Crystal  Symmetry  System  Functional  Remark  Near-Fermi-level density of states (DOS, window half-width ≈ 0.2 eV) [states/eV per atom]
Ti5Ru3  P4/mmm  (110) surface, 4.3 Å film  DFT (PBEsol)  -  1.305
SrZnSn2  P21/m  (010) surface, 6.8 Å film  DFT (PBEsol)  -  0.580
Sc4Ir2Rh  R-3m, #166  (0001) surface, 7.3 Å film  HSE12s  -  0.569
In4Sn5  C2/m  (010) surface, 9.6 Å film  r2SCAN+SOC  doubtful  0.396
Mg4Rh2PtAu  R-3m, #166  (10-10) surface, 3.8 Å film  r2SCAN meta-GGA  doubtful  0.473
YZr2Ga  Cmcm, #63  (110) surface, 4.2 Å film  r2SCAN+SOC  doubtful  1.319
Ca3InGa  Cmcm  (001) surface, 7.9 Å film  vdW-DF-cx  doubtful  0.794
Sc4ZrRh  C2/m, #12  (110) surface, 9.4 Å film  BEEF-vdW  -  1.277